DFT results

Compound & Space group & Method & Result \\
\hline
MgPtCuAu & Pmmm & r2SCAN & Pt-site V$_{zz}$ -11.9 ×10²¹ V/m²; electric field gradient asymmetry η at the platinum nucleus 0.74 \\
Mg$_4$Pd$_2$CuAu & R$\bar{3}$m & r2SCAN & Au-site V$_{zz}$ -0.94 ×10²¹ V/m²; electric field gradient asymmetry η at the gold nucleus 0.00; magnitude of C$_Q$(Au) 12.4 MHz; maximum gold nuclear quadrupole resonance (NQR) frequency 6.22 MHz \\